Crystal  Symmetry  System  Theory  Remark  Total energy with respect to the Cc-ordered phase [meV/atom]
Cu₂SiS₃  Imm2, orthorhombic  -  HSE06 hybrid DFT  doubtful: it includes the strain energy of another functional's geometry  15.78
Hg₃SeTe₂  Cm, monoclinic  Imm2 ordering  DFT-LDA  doubtful: it includes the strain energy of another functional's geometry  0.628
AlGaSSe2  Cm  Cm order with 71% unlike pairs  PET-OMAD-S (machine-learned potential)  -  0.288
HgZn₂Te₃  Cm, monoclinic  Imm2 ordering  r2SCAN meta-GGA  -  0.684
CdGePAs  P1, triclinic  -  DFT (PBEsol)  -  2.911